Computed values

Within MS-B86bl, Mn2CoS2O4 in Cm is found to have a density of states within about 0.2 eV of the Fermi level of 0.247 states/eV per atom and a largest spin moment on one atom of 2.874 μB. VCuAl in P4/nmm was studied in r2SCAN, where its density of states within about 0.2 eV of the Fermi level equals 0.499 states/eV per atom. Within mBEEF, WN in Pnma is found to have a density of states within about 0.2 eV of the Fermi level of 0.409 states/eV per atom. Within HSE12, Zr8W in I4/mmm (-0.5% biaxial strain parallel to (001)) is found to have a density of states within about 0.2 eV of the Fermi level of 1.182 states/eV per atom. V2MoCoIr2Si3 in Amm2 was studied in r2SCAN-L, where its density of states within about 0.2 eV of the Fermi level equals 0.777 states/eV per atom, its spin polarisation near the Fermi level equals 22.30 % and its largest spin moment on one atom equals 1.253 μB. B2 TiRu in Pm-3m was studied in WC, where its density of states within about 0.2 eV of the Fermi level equals 0.264 states/eV per atom and its mean Fermi velocity equals 6.883 10⁵ m/s. Within MS2, NbSn2S2Se4 in P3m1 (-1.2% biaxial strain in the (0001) plane) is found to have a density of states within about 0.2 eV of the Fermi level of 0.517 states/eV per atom. ZnPbTi4N2 in P-6m2 (+0.8% biaxial strain in the (0001) plane) was studied in r2SCAN-L, where its density of states within about 0.2 eV of the Fermi level equals 0.614 states/eV per atom. Ni3Cu2Ga in Cmmm was studied in r2SCAN, where its density of states within about 0.2 eV of the Fermi level equals 0.536 states/eV per atom. Within r2SCAN, Fe6CSi2 in P-62m (nonmagnetic calculation) is found to have a density of states within about 0.2 eV of the Fermi level of 1.358 states/eV per atom and an energy relative to the ferromagnetic start of 565.7 meV per Fe atom. MnCoGa in I4mm was studied in HSE06, where its density of states within about 0.2 eV of the Fermi level equals 0.232 states/eV per atom, its spin polarisation near the Fermi level equals -3.21 % and its largest spin moment on one atom equals 3.982 μB. NiCu2In3 in P3m1 was studied in v2-sregTM, where its density of states within about 0.2 eV of the Fermi level equals 0.342 states/eV per atom. CuPtNi2Al2 in Amm2 was studied in r2SCAN+rVV10, where its density of states within about 0.2 eV of the Fermi level equals 0.407 states/eV per atom. Within HSE06, Fe3Cu4 in R3 (+1.5% biaxial strain parallel to (10-10)) is found to have a density of states within about 0.2 eV of the Fermi level of 0.289 states/eV per atom, a spin polarisation near the Fermi level of -26.79 % and a largest spin moment on one atom of 3.165 μB. RuPt3 in P4/nmm (under an applied pressure of 10 GPa) was studied in revTPSS, where its density of states within about 0.2 eV of the Fermi level equals 1.240 states/eV per atom. HfSb in P213 was studied in r2SCAN, where its density of states within about 0.2 eV of the Fermi level equals 0.351 states/eV per atom, its shear modulus (Hill average) equals 61.51 GPa, its Young's modulus (Hill average) equals 157.1 GPa, its elastic constant C11 equals 230.7 GPa, its elastic constant C12 equals 60.92 GPa and its elastic constant C44 equals 49.47 GPa. Within SCAN, Sr2FeZnO6 in Fm-3m (at 3 GPa) is found to have a density of states within about 0.2 eV of the Fermi level of 0.415 states/eV per atom, a spin polarisation near the Fermi level of -94.30 % and a largest spin moment on one atom of 2.372 μB. Within r2SCAN+rVV10, ScO2 in I41/amd is found to have a density of states within about 0.2 eV of the Fermi level of 1.426 states/eV per atom and an energy relative to the C2/m structure of 544.8 meV/atom. PdNb2Se6 in C2/m (-1.5% biaxial strain in the (100) plane) was studied in r2SCAN, where its density of states within about 0.2 eV of the Fermi level equals 0.160 states/eV per atom. La2CoSiGe in Cm (uniaxially strained by -0.8% along [100]) was studied in PBEsol, where its density of states within about 0.2 eV of the Fermi level equals 0.823 states/eV per atom, its energy relative to the unstrained cell equals 0.348 meV/atom and its uniaxial stress, positive in tension equals -0.641 GPa. Within PBEsol, NiAgPd2In2 in P3m1 (-1% biaxial strain in the (11-20) plane) is found to have a density of states within about 0.2 eV of the Fermi level of 0.439 states/eV per atom, an energy relative to the unstrained cell of 2.322 meV/atom and a mean in-plane stress, positive in tension of -2.436 GPa. Within LDA, TiCoGe in P63/mmc is found to have a density of states within about 0.2 eV of the Fermi level of 0.794 states/eV per atom and an energy relative to the P-62m structure of 41.60 meV/atom. Ti3Co2Cu in P4/mmm was studied in LDA, where its density of states within about 0.2 eV of the Fermi level equals 1.217 states/eV per atom. Within vdW-DF3-opt2, 2H-NbSe2 (remark: doubtful: a label or description may not fit the structure that was computed) is found to have a density of states within about 0.2 eV of the Fermi level of 0.970 states/eV per atom.